Computed values

Formula & Symmetry & System & Theory & Computed VBM–CBM gap [eV] \\
\hline
trigonal CNVW & P3m1 & +1.6% uniaxial strain along [11-20], other dimensions held & HSE & 0.0 \\
orthorhombic K$_2$Na$_2$Te$_4$Ti & C222 & +2% biaxial strain in the (100) plane & HSE & 2.3 \\